amorphous phase of In-Ga-Zn-O with 2:1:1 cation stoichiometry, O atom (bonded to 2 In and 1 Ga; 3.70 Å from the defect) at interstitial H (charge -1; as H on metal; nearest metals In at 1.8 Å, In at 1.9 Å, Zn at 2.7 Å, Zn at 3.0 Å and In at 3.2 Å) by r2SCAN (remark: not checked against measurements; a learned potential made the glass; usually not the lowest form at this charge; without the cell's charged background, about 0.2 eV higher per unit of positive charge; with the core hole its sign may differ) -> ΔEB(O 1s, initial state) with respect to the pristine-film O average -0.22 eV, O 1s binding energy shift in the initial-state approximation, relative to the same atom without the defect -0.30 eV
amorphous In-Ga-Zn oxide (In:Ga:Zn = 3:2:1), O atom (neighbours Ga at 1.97 Å (which has 4 O), Zn at 1.99 Å (4 O), In at 2.18 Å (5 O), In at 2.22 Å (6 O); 2.63 Å from the defect) at an O vacancy holding one H (charge +1; as H on metal; the missing O was bonded to 1 In, 1 Ga and 1 Zn; nearest metals Ga at 1.7 Å, In at 2.0 Å, Zn at 3.2 Å, Ga at 3.2 Å and In at 3.7 Å) by r2SCAN (remark: such values missed their lab check; a learned potential made the glass; includes a lasting rearrangement of the glass) -> C_Q (e²qQ/h) of ¹⁷O 1.86 MHz, EFG tensor asymmetry 0.61